{"formula": "SnSi₂S₃O₃", "sg": "P1", "xc": "PBE+D3", "mean electron effective mass [electron masses]": 0.52}
{"formula": "Mg₃ZnSi₄N₈", "sg": "P1", "xc": "PBE", "mean electron effective mass [electron masses]": 0.35}
{"formula": "lanthanum yttrium niobium oxide LaYNb₂O₈", "sg": "P2", "xc": "PBEsol", "mean electron effective mass [electron masses]": 1.79}
{"formula": "SnGeSi₄O₁₂", "sg": "C2", "xc": "PBEsol", "mean electron effective mass [electron masses]": 0.61}
{"formula": "Cs3Bi2AsF18", "sg": "P-3", "xc": "PBEsol+D3(BJ)", "mean electron effective mass [electron masses]": 1.62}
{"formula": "ScAlO3", "sg": "R3c", "xc": "PBE", "remark": "doubtful", "mean electron effective mass [electron masses]": 2.86}
{"formula": "Y5Sc3In4N12", "sg": "I-4m2", "xc": "r2SCAN", "mean electron effective mass [electron masses]": 0.30}
{"formula": "ordered Cd₀.₈Zn₀.₂Te", "sg": "Imm2", "xc": "PBE", "mean electron effective mass [electron masses]": 0.06}
{"formula": "indium aluminum sulfide InAlS₃", "sg": "Cm", "xc": "revPBE+D3(BJ)", "remark": "doubtful", "mean electron effective mass [electron masses]": 0.42}
{"formula": "Al5P3As2", "sg": "R3m", "xc": "PBE", "mean electron effective mass [electron masses]": 0.33}
{"formula": "GePbN₂O", "sg": "Cm", "xc": "PBEsol", "mean electron effective mass [electron masses]": 0.24}
{"formula": "In2Ga2S3Te", "sg": "Cm", "xc": "LDA", "mean electron effective mass [electron masses]": 0.12}
{"formula": "rock-salt CaSe", "sg": "Fm-3m", "xc": "r2SCAN", "mean electron effective mass [electron masses]": 0.40}
{"formula": "2H-WSSe", "case": "2D slab, 3 layers", "xc": "PBE+D3(BJ)", "mean electron effective mass [electron masses]": 0.59}
{"formula": "mercury zinc cadmium telluride Hg₂ZnCdTe₄", "sg": "I4̄2m", "xc": "PBE", "remark": "doubtful: the gap is so narrow that the bands may be inverted", "mean electron effective mass [electron masses]": 0.02}
{"formula": "rubidium tantalum niobium oxide Rb₂TaNbO₆", "sg": "I4mm", "xc": "optB86b-vdW", "remark": "doubtful", "mean electron effective mass [electron masses]": 0.51}
{"formula": "MoSeTe", "sg": "R3m", "case": "2D slab, 1 layer", "xc": "PBE+D3(BJ)", "remark": "doubtful", "mean electron effective mass [electron masses]": 0.61}
{"formula": "cesium telluride Cs₂Te₃", "sg": "Cmc2₁", "xc": "revTPSS", "mean electron effective mass [electron masses]": 0.44}
{"formula": "zinc gallium sulfide ZnGa₂S₄", "sg": "R3̄m", "xc": "PBE+D3(BJ)", "mean electron effective mass [electron masses]": 0.19}
{"formula": "β-InSe", "case": "2D slab, 3 layers", "xc": "PBEsol+D3", "mean electron effective mass [electron masses]": 0.14}
{"formula": "LiSr₃AsO₆", "sg": "R3̄c", "xc": "r2SCAN", "mean electron effective mass [electron masses]": 0.48}
{"formula": "aluminum chloride AlCl₃", "sg": "C2/m", "xc": "r2SCAN+D4", "mean electron effective mass [electron masses]": 1.01}
{"formula": "platinum sulfide PtS₂", "sg": "P3̄m1", "case": "2D slab, 4 layers", "xc": "PBE+D3(BJ)", "mean electron effective mass [electron masses]": 0.37}
{"formula": "sodium tantalum niobium oxide Na₃TaNb₂O₉", "sg": "Amm2", "xc": "PBEsol", "mean electron effective mass [electron masses]": 0.45}
{"formula": "hafnium tin sulfide HfSn₄S₁₀", "sg": "C2/m", "case": "2D slab, 1 layer", "xc": "LDA", "remark": "doubtful: the k-mesh, or the interpolation on it, may be too coarse", "mean electron effective mass [electron masses]": 0.74}
{"formula": "NaBiZrTiO₆", "sg": "Cm", "xc": "PBEsol", "remark": "doubtful", "mean electron effective mass [electron masses]": 2.33}
{"formula": "MgSiO₃", "sg": "C2/m", "xc": "vdW-DF", "mean electron effective mass [electron masses]": 0.45}
{"formula": "Li₄Ge₂Se₅S", "sg": "P1", "xc": "PBE", "mean electron effective mass [electron masses]": 0.42}
{"formula": "Sn₅SiC₆", "sg": "P31m", "xc": "PBEsol", "mean electron effective mass [electron masses]": 0.17}
{"formula": "Lu2GeSiO7", "sg": "Cm", "xc": "PBEsol", "mean electron effective mass [electron masses]": 0.43}
{"formula": "ordered In₀.₅Ga₀.₅Se", "sg": "C2/m", "xc": "PBE+D3(BJ)", "mean electron effective mass [electron masses]": 0.19}
{"formula": "indium gallium aluminum oxide In₂GaAlO₆", "sg": "R3", "xc": "mBJ", "mean electron effective mass [electron masses]": 0.33}